DFT results

Within vdW-DF-cx, Bi2Te3SeCl8 in P1 (remark: doubtful: it includes the strain energy of another functional's geometry) is found to have a formation energy referenced to the P-1 phases of BiTe2Cl4 and BiSe2Cl4 of -7.339 meV atom⁻¹.
Within PET-OMat-S (machine-learned potential), Bi2TeSe3Cl8 in P1 (remark: doubtful: it includes the strain energy of another functional's geometry) is found to have a formation energy referenced to the P-1 phases of BiTe2Cl4 and BiSe2Cl4 of -10.07 meV atom⁻¹.